Calculated properties

Cu on Si's site in 4H-SiC (P63mc) (4H polytype, hexagonal (h) Si site, neutral, 3 unpaired electrons, 1e20 defects/cm³) was studied in HSE06 (partly with r2SCAN force constants) + T-matrix and Boltzmann transport (remark: the same calculation in r2SCAN missed its lab check; leaves out scattering by the defect's spin or reorientation; from a small supercell, whose images affect the defect strongly), where its 300 K lattice thermal conductivity k⊥c equals 212 W m⁻¹ K⁻¹ and its phonon thermal conductivity parallel to the c-axis at room temperature equals 185 W m⁻¹ K⁻¹.